With r²SCAN, we obtain for Pb2Cd2CaSr [P3m1] a Ca NQCC (absolute value) of 0.106 MHz and a highest-frequency Ca NQR line of 0.023 MHz.